With r2SCAN+rVV10, we obtain for a-Si0.729B0.212C0.059:H (15 at.% H, 2.402 g/cm3) (remark: a learned potential made the glass) an E-modulus of 128 GPa, a CN_avg of 4.29, a mean nearest-neighbour bond distance of 2.166 Å, a per-atom formation energy of 0.267 eV/atom and a hydrostatic pressure of 3.5 GPa.
With r2SCAN with HSE06's shift, we obtain for amorphous Zr59Si41 oxide (remark: a learned potential made the glass) a calculated Tauc band gap of 5.47 eV and a refractive index n at λ = 633 nm of 1.884.
Calculations on a-Hf17Al16.2La1.8Si1.8O60N3.2 with r2SCAN+rVV10 (remark: a learned potential made the glass) yield a mass density of 6.656 g/cm^3, an E-modulus of 139 GPa, an average cation coordination number of 5.50, a mean nearest-neighbour bond distance of 2.014 Å and a per-atom formation energy of -3.37 eV/atom.
Calculations on amorphous germanium-silicon-tellurium-selenium (40 at.% Ge, 21 at.% Si, 21 at.% Te and 18 at.% Se) with r2SCAN+rVV10 (remark: a learned potential made the glass) yield a mass density of 4.619 g/cm^3, an E-modulus of 41.8 GPa, a CN_avg of 3.23, a mean nearest-neighbour bond distance of 2.493 Å and a per-atom formation energy of 0.0128 eV/atom.
With r2SCAN with HSE06's shift, we obtain for a-Si30.5Al8.6O34.7N26.2 (remark: a learned potential made the glass) a calculated Tauc band gap of 5.44 eV and a refractive index n at λ = 633 nm of 1.757.
Calculations on amorphous germanium-arsenic-selenium-sulfur (17 at.% Ge, 19 at.% As, 59 at.% Se and 5 at.% S) with r2SCAN+rVV10 (remark: a learned potential made the glass) yield a mass density of 4.173 g/cm^3, an E-modulus of 14.9 GPa, a CN_avg of 2.53, a mean nearest-neighbour bond distance of 2.390 Å and a per-atom formation energy of -0.130 eV/atom.
With r2SCAN+rVV10, we obtain for a-Hf30.3Al5.3O56N8.4 (remark: a learned potential made the glass) a mass density of 8.803 g/cm^3, an E-modulus of 148 GPa, an average cation coordination number of 5.95, a mean nearest-neighbour bond distance of 2.077 Å and a per-atom formation energy of -3.36 eV/atom.
Calculations on a-Si-Al-B-O (cation ratio Si:Al:B = 42:30:28) with r²SCAN (remark: a learned potential made the glass) yield a static dielectric constant of 4.80.
With r²SCAN, we obtain for amorphous Ge30Te55Se15 (remark: a learned potential made the glass) a static dielectric constant of 19.4.
Calculations on amorphous Co59B24Ta17 with r²SCAN (remark: a learned potential made the glass) yield a mass density of 10.68 g/cm^3, a CN_avg of 11.9, a mean nearest-neighbour bond distance of 2.462 Å and a per-atom formation energy of -0.0850 eV/atom.
With r2SCAN with HSE06's shift, we obtain for a-ITO (Sn:In = 68:32) (remark: a learned potential made the glass) a refractive index n at λ = 633 nm of 2.096.
Calculations on amorphous germanium-selenium-sulfur (16.5 at.% Ge, 70.1 at.% Se and 13.4 at.% S) with a learned potential yield a mass density of 3.747 g/cm^3, an atomic density of 31.49 atoms/nm³ and a ⟨CN⟩ of 2.333.
With r2SCAN+rVV10, we obtain for a-Ta-Ti-W-O (cation ratio Ta:Ti:W = 48:26:26) (remark: a learned potential made the glass) a mass density of 6.234 g/cm^3, an E-modulus of 75.0 GPa, an average cation coordination number of 5.43, a mean nearest-neighbour bond distance of 1.914 Å and a per-atom formation energy of -2.84 eV/atom.
With r2SCAN with HSE06's shift, we obtain for a-Bi-Zr-O (cation ratio Bi:Zr = 51:49) (remark: a learned potential made the glass) a calculated Tauc band gap of 3.55 eV and a refractive index n at λ = 633 nm of 2.262.
With r2SCAN with HSE06's shift, we obtain for amorphous silicon-arsenic-antimony-selenium (37 at.% Si, 28 at.% As, 5 at.% Sb and 30 at.% Se) (remark: a learned potential made the glass; this method failed a lab check: Tauc gap, between like materials) a calculated Tauc band gap of 1.39 eV.
Calculations on a-Si21.8B15.2O56.1N6.9 with r²SCAN (remark: a learned potential made the glass) yield a static dielectric constant of 3.92.
With r²SCAN, we obtain for amorphous germanium-arsenic-selenium (15 at.% Ge, 34 at.% As and 51 at.% Se) (remark: a learned potential made the glass) a static dielectric constant of 10.7.
With r²SCAN, we obtain for amorphous arsenic-antimony-selenium-sulfur (33 at.% As, 28 at.% Sb, 23 at.% Se and 16 at.% S) (remark: a learned potential made the glass) a static dielectric constant of 18.9.
Calculations on amorphous Si61Sr39 oxide with r2SCAN+rVV10 (remark: a learned potential made the glass) yield a mass density of 3.363 g/cm^3, an E-modulus of 64.0 GPa, an average cation coordination number of 5.15, a mean nearest-neighbour bond distance of 2.139 Å and a per-atom formation energy of -3.15 eV/atom.
Calculations on amorphous Ge44As8Se31Te17 with r²SCAN (remark: a learned potential made the glass) yield a static dielectric constant of 19.3.
With r²SCAN, we obtain for cobalt-hafnium-boron metallic glass (75 at.% Co, 14 at.% Hf and 11 at.% B) (remark: a learned potential made the glass) a mass density of 10.07 g/cm^3, a CN_avg of 12.2, a mean nearest-neighbour bond distance of 2.537 Å and a per-atom formation energy of -0.0498 eV/atom.
With a learned potential, we obtain for amorphous germanium-arsenic-tellurium-selenium (18 at.% Ge, 12 at.% As, 46.9 at.% Te and 23.1 at.% Se) a mass density of 4.919 g/cm^3, an atomic density of 29.58 atoms/nm³ and a ⟨CN⟩ of 2.552.
With r2SCAN+D3, we obtain for amorphous germanium-arsenic-selenium (31 at.% Ge, 27 at.% As and 42 at.% Se) (remark: a learned potential made the glass) a ΔE_form of -0.0638 eV/atom.
With r2SCAN with HSE06's shift, we obtain for a-Ga3InTe6 (remark: a learned potential made the glass) a refractive index n at λ = 1550 nm of 3.543.
With r2SCAN+rVV10, we obtain for a-Al15.8Hf14.9La11.9O29.3N28.1 (remark: a learned potential made the glass) a mass density of 6.629 g/cm^3, an E-modulus of 130 GPa, an average cation coordination number of 5.21, a mean nearest-neighbour bond distance of 2.183 Å and a per-atom formation energy of -2.54 eV/atom.
Calculations on cobalt-hafnium-boron metallic glass (80 at.% Co, 7 at.% Hf and 13 at.% B) with r²SCAN (remark: a learned potential made the glass) yield a mass density of 9.366 g/cm^3, a CN_avg of 12.2, a mean nearest-neighbour bond distance of 2.483 Å and a per-atom formation energy of -0.00833 eV/atom.
Calculations on a-Si26.4Al13O37.6N23.1 with r2SCAN with HSE06's shift (remark: a learned potential made the glass) yield a calculated Tauc band gap of 5.36 eV and a refractive index n at λ = 633 nm of 1.739.
Calculations on a-Ta-Hf-Ti-Ge-O (cation ratio Ta:Hf:Ti:Ge = 31:28:21:20) with r2SCAN with HSE06's shift (remark: a learned potential made the glass) yield a calculated Tauc band gap of 4.48 eV and a refractive index n at λ = 633 nm of 2.055.
With r2SCAN+rVV10, we obtain for a-Si36.6B2.5Ca2.1O18.8N40 (remark: a learned potential made the glass) a mass density of 2.759 g/cm^3, an E-modulus of 171 GPa, an average cation coordination number of 4.05, a mean nearest-neighbour bond distance of 1.763 Å and a per-atom formation energy of -1.60 eV/atom.
With r2SCAN with HSE06's shift, we obtain for a-B-Si-Zn-Al-O (cation ratio B:Si:Zn:Al = 31:30:27:12) (remark: a learned potential made the glass) a calculated Tauc band gap of 4.95 eV and a refractive index n at λ = 633 nm of 1.596.
Calculations on a-Al16.8Hf9.2Si8Y4.2O53.1N8.6 with r²SCAN (remark: a learned potential made the glass) yield a static dielectric constant of 11.1.
Calculations on amorphous Cu75Ni17B8 with r²SCAN (remark: a learned potential made the glass) yield a mass density of 8.744 g/cm^3, a CN_avg of 12.0, a mean nearest-neighbour bond distance of 2.484 Å and a per-atom formation energy of 0.0826 eV/atom.